Simulation summary

We ran rev-vdW-DF2 on an ordered monolayer of the carboxylic acid C13H10O2 (R-COOH → RCOO* + ½ H2, R = biphenyl-4-yl) on pristine Ni(111) (packing density 3.21 molecules/nm², 1 per supercell) (remark: this kind of calculation missed its lab check; such tilts were far too large) and found that its polar angle of the tail axis measured from the substrate normal is 43 °. When an ordered monolayer of the aminosilane C16H34F3NSi (O-H* + R-SiMe2(NMe2) → O-SiMe2R* + HNMe2, R = 12,12,12-trifluorododecyl) on 4H-SiC(0001) with one OH on every top-layer Si atom (packing density 3.05 molecules/nm², 1 per supercell) is calculated with rev-vdW-DF2 (remark: this kind of calculation missed its lab check; on the hexagonally stacked one of this polytype's two terraces; such tilts were far too large; the reference surface relaxed to a lower form), the polar angle of the tail axis measured from the substrate normal is 50 °. We ran rev-vdW-DF2 on an ordered monolayer of the carboxylic acid C12H25NO2 (R-COOH → RCOO* + ½ H2, R = 11-aminoundecyl) on pristine Ru(0001) (packing density 5.29 molecules/nm², 1 per supercell) (remark: this kind of calculation missed its lab check; such tilts were far too large) and found that its polar angle of the tail axis measured from the substrate normal is 5 °. When an ordered monolayer of the sulfonic acid C6H6O3S (R-SO3H → RSO3* + ½ H2, R = phenyl) on pristine Al(111) (packing density 3.63 molecules/nm², 1 per supercell) is calculated with rev-vdW-DF2 (remark: this kind of calculation missed its lab check; such tilts were far too large), the polar angle of the tail axis measured from the substrate normal is 31 °. We ran rev-vdW-DF2 on an ordered monolayer of the silanetriol C10H7F17O3Si (O-H* + R-Si(OH)3 → O-Si(OH)2R* + H2O, R = 1H,1H,2H,2H-perfluorodecyl) on hydroxylated m-HfO$_{2}$(-111) with 2.3 μ1-OH and 2.3 bridging OH per nm² (packing density 2.29 molecules/nm², 1 per supercell) (remark: this kind of calculation missed its lab check; such tilts were far too large; the silanes aren't cross-linked; protons moved, so the layer isn't quite the equation's product; includes a rearrangement of the surface) and found that its polar angle of the tail axis measured from the substrate normal is 56 °. We ran rev-vdW-DF2 on an ordered monolayer of the alcohol C12H26O (R-OH → RO* + H*, R = dodecyl, H* on a surface anion) on unmodified MgO (100) surface (packing density 3.79 molecules/nm², 1 per supercell) (remark: this kind of calculation missed its lab check; such tilts were far too large; protons moved, so the layer isn't quite the equation's product) and found that its polar angle of the tail axis measured from the substrate normal is 48 °. We ran rev-vdW-DF2 on an ordered monolayer of the carboxylic acid C19H38O2 (R-COOH → RCOO* + ½ H2, R = octadecyl) on pristine Re(0001) (packing density 5.08 molecules/nm², 1 per supercell) (remark: this kind of calculation missed its lab check; such tilts were far too large) and found that its polar angle of the tail axis measured from the substrate normal is 32 °. We ran rev-vdW-DF2 on an ordered monolayer of the alcohol C10H5F17O (R-OH → RO* + H*, R = 1H,1H,2H,2H-perfluorodecyl, H* on a surface anion) on uncovered (10-10) surface of hexagonal wurtzite-type ZnO (packing density 1.99 molecules/nm², 1 per supercell) (remark: this kind of calculation missed its lab check; such tilts were far too large) and found that its polar angle of the tail axis measured from the substrate normal is 62 °. We ran rev-vdW-DF2 on an ordered monolayer of the alkyne C6H10 (Ge-H* + R-C≡CH → Ge-CH=CHR*, R = butyl) on Ge(111):H (1 H per topmost Ge) (packing density 3.61 molecules/nm², 1 per supercell) (remark: this kind of calculation missed its lab check; such tilts were far too large) and found that its polar angle of the tail axis measured from the substrate normal is 62 °. We ran rev-vdW-DF2 on an ordered monolayer of the phosphonic acid C6H6F9O3P (R-PO(OH)2 → RPO3H* + H*, R = 1H,1H,2H,2H-perfluorohexyl, H* on a surface anion) on unmodified GaN (10-10) surface (packing density 3.04 molecules/nm², 1 per supercell) (remark: this kind of calculation missed its lab check; such tilts were far too large; protons moved, so the layer isn't quite the equation's product) and found that its polar angle of the tail axis measured from the substrate normal is 39 °. We ran rev-vdW-DF2 on an ordered monolayer of the aminosilane C10H16F9NSi (O-H* + R-SiMe2(NMe2) → O-SiMe2R* + HNMe2, R = 1H,1H,2H,2H-perfluorohexyl) on β-Si3N4(0001) with 6.0 OH and 6.0 NH per nm² (2 molecules per nm², 1 per cell) (remark: this kind of calculation missed its lab check; such tilts were far too large) and found that its polar angle of the tail axis measured from the substrate normal is 36 °. When an ordered monolayer of the thiol C11H24S (R-SH → RS* + ½ H2, R = undecyl) on pristine Ir(111) (packing density 3.93 molecules/nm², 1 per supercell) is calculated with rev-vdW-DF2 (remark: this kind of calculation missed its lab check; such tilts were far too large), the polar angle of the tail axis measured from the substrate normal is 47 °. We ran rev-vdW-DF2 on an ordered monolayer of the carboxylic acid C7H6O2 (R-COOH → RCOO* + H*, R = phenyl, H* on a surface anion) on bare rutile TiO$_{2}$(110) (packing density 2.61 molecules/nm², 1 per supercell) (remark: this kind of calculation missed its lab check; sensitive to the slab's thickness; such tilts were far too large) and found that its polar angle of the tail axis measured from the substrate normal is 23 °. We ran rev-vdW-DF2 on an ordered monolayer of the amine C4H11N (R-NH2 → RNH2*, R = butyl) on bare tetragonal W2N(001), of the β-Mo2N type (5.46 molecules per nm², 1 per cell) (remark: this kind of calculation missed its lab check; such tilts were far too large) and found that its polar angle of the tail axis measured from the substrate normal is 19 °. When an ordered monolayer of the amine C12H27N (R-NH2 → RNH2*, R = dodecyl) on unpassivated (010) face of β-Ga$_{2}$O$_{3}$ (packing density 1.46 molecules/nm², 1 per supercell) is calculated with rev-vdW-DF2 (remark: this kind of calculation missed its lab check; such tilts were far too large), the polar angle of the tail axis measured from the substrate normal is 87 °. We ran rev-vdW-DF2 on an ordered monolayer of the alkyne C20H38 (R-C≡CH → RCC* + ½ H2, R = octadecyl) on unmodified RuAl (110) surface (packing density 3.99 molecules/nm², 1 per supercell) (remark: this kind of calculation missed its lab check; r2SCAN+rVV10's magnetism here may be an artefact; such tilts were far too large) and found that its polar angle of the tail axis measured from the substrate normal is 46 °.